CoPdNi4 (No. 65), under biaxial strain of +0.75% in the (001) plane by DFT (r2SCAN) => average volume per atom 11.4 Å³ per atom
Ag2ZnBr4 (I-4) by DFT (r2SCAN) => average volume per atom 29.4 Å³ per atom
YZnNS (No. 166) by HSE06+D3(BJ) => average volume per atom 16.7 Å³ per atom
magnesium germanium diarsenide (MgGeAs2) (No. 122), at 3 GPa by hybrid DFT (HSE06) => average volume per atom 23.6 Å³ per atom
ordered Mg0.25Zn0.75O (No. 160) by PET-MAD-S 1.6 (machine-learned potential) => average volume per atom 11.8 Å³ per atom
Sc6Al2CN (No. 225) by DFT (r2SCAN) => average volume per atom 17.6 Å³ per atom
Ti4C2PS (P-6m2) by SOGGA11 => average volume per atom 12.9 Å³ per atom
ordered Ga0.6Al0.4As0.2Sb0.8 (No. 44), ε_[010] = +0.75%, uniaxial by r²SCAN-L => average volume per atom 28.0 Å³ per atom
ordered Sn0.25Si0.75 (No. 59) by hybrid DFT (HSE06) => average volume per atom 23.3 Å³ per atom
Ti6IrBi (Pm-3) by HISS => average volume per atom 16.7 Å³ per atom
Ga3SiCN3 (No. 6) by SCAN+rVV10 => average volume per atom 11.0 Å³ per atom
ordered Ta4Al0.5Ga0.5Ge (No. 89), under biaxial strain of -2.4% in the (001) plane by r²SCAN+SOC => average volume per atom 16.3 Å³ per atom
ordered LaP0.8As0.2 (No. 71) by MS0 => average volume per atom 28.2 Å³ per atom
CsKLi4LaAcAs4 (Cm) by PET-MAD-S 1.6 (machine-learned potential) => average volume per atom 26.6 Å³ per atom
Hf2CuAs4 (No. 115) by MACE-MPA-0 (machine-learned potential) => average volume per atom 18.4 Å³ per atom
BaCa2Br6 (No. 162), ε_[0001] = +2.4%, uniaxial by DFT (r2SCAN) => average volume per atom 37.3 Å³ per atom
ordered HfS0.5Se1.5 (No. 12) by rVV10 => average volume per atom 25.1 Å³ per atom
ordered InP0.75Sb0.25 (No. 25) by DFT (LDA) => average volume per atom 26.9 Å³ per atom
B2 rhodium aluminide (No. 221) by HSE03 => average volume per atom 13.1 Å³ per atom
InAl2GaAsBi3 (Pm), at 2 GPa by Hartree-Fock => average volume per atom 30.5 Å³ per atom
CsRbNiO2 (No. 63) by r²SCAN+rVV10 => average volume per atom 23.8 Å³ per atom
YInSc2Te2 (No. 99), under biaxial strain of +1.6% in the (001) plane by hybrid DFT (HSE06) => average volume per atom 27.0 Å³ per atom
HgZn3S3Te (R3m), +1.6% uniaxial strain along [1-100] by DFT (r2SCAN) => average volume per atom 23.1 Å³ per atom
aluminium orthovanadate (AlVO4) (No. 216), under biaxial strain of -2% in the (001) plane by BLYP+U => average volume per atom 21.5 Å³ per atom
CoNi3 (No. 166), under biaxial strain of +0.8% in the (0001) plane by DFT (r2SCAN) => average volume per atom 10.7 Å³ per atom
In4Pd4BiSb3 (P-43m) by DFT-PBEsol => average volume per atom 22.6 Å³ per atom
KAgZrF6 (No. 149), at 5 GPa by SCAN+rVV10 => average volume per atom 15.2 Å³ per atom
Cr4N (Cmmm), at 5 GPa by DFT (r2SCAN) => average volume per atom 10.1 Å³ per atom
RhPt2Al2 (P-3m1) by vdW-DF3-opt1 => average volume per atom 15.2 Å³ per atom
HfWTiN3 (No. 164) by MS-PBEl => average volume per atom 10.4 Å³ per atom
Cs2TaF4 (Fmmm) by SCAN+rVV10 => average volume per atom 19.4 Å³ per atom
CuPbAsO4 (No. 2) by PET-OMat-S (machine-learned potential) => average volume per atom 16.8 Å³ per atom